We ran DFT (r2SCAN) on the Ta-Nb-W compound TaNbW2 (Fm-3m, no. 225) and found that its lattice constant a is 6.454 Å, its density is 15.85 g/cm³, its mean distance to the nearest neighbour is 2.795 Å and its shortest distance between two atoms is 2.795 Å.
When the cadmium mercury zinc selenide CdHg3ZnSe5 (Imm2, no. 44) is calculated with DFT (r2SCAN), the lattice constant a is 4.276 Å, the lattice constant b is 4.276 Å, the lattice constant c is 30.55 Å, the density is 6.984 g/cm³, the mean distance to the nearest neighbour is 2.609 Å and the shortest distance between two atoms is 2.492 Å.
When a Ga_Al center (site 2 of 2) in Sr3LaTaAl3O12 (Amm2, no. 38) (1 in 6) is calculated with DFT (r2SCAN), the lattice constant a is 3.893 Å, the lattice constant b is 10.90 Å, the lattice constant c is 10.93 Å, the mean distance from the doped site to its 6 nearest neighbours is 1.971 Å and the change in volume per atom is 0.961 %.
When Hf2SnS4Se2 (P3m1, no. 156) is calculated with r2SCAN+D3(BJ), the lattice constant a is 3.686 Å and the lattice constant c is 18.06 Å.
We ran DFT (r2SCAN) on Pt substituting for Hf in HfGeO4 (I41/a) (1 in 4) and found that its lattice constant a is 4.835 Å, its lattice constant c is 10.70 Å, its mean distance from the doped site to its 8 nearest neighbours is 2.257 Å and its change in volume per atom is 0.820 %.
When a Lu_Sc center in Ba-Sc-Ni compound BaSc2Ni9 (R-3m, no. 166) (12.5% Lu) is calculated with DFT (PBEsol), the lattice constant a is 4.909 Å, the lattice constant c is 23.58 Å, the mean distance from the doped site to its 16 nearest neighbours is 2.919 Å and the change in volume per atom is 0.491 %.
When an Al_Si center (4-fold site) in lanthanum copper zinc silicide La2Cu4ZnSi3 (C222, no. 21) (1 in 9) is calculated with DFT (r2SCAN), the lattice constant a is 5.912 Å, the lattice constant b is 5.916 Å, the lattice constant c is 9.940 Å, the mean distance from the doped site to its 4 nearest neighbours is 2.527 Å and the change in volume per atom is 0.807 %.
When the silver cadmium indium sulfide AgCdInS3 (Cm, no. 8) is calculated with hybrid DFT (HSE06), the lattice constant a is 13.73 Å, the lattice constant b is 4.104 Å, the lattice constant c is 5.920 Å, the density is 4.757 g/cm³, the mean distance to the nearest neighbour is 2.483 Å and the β of the conventional cell is 115.5 °.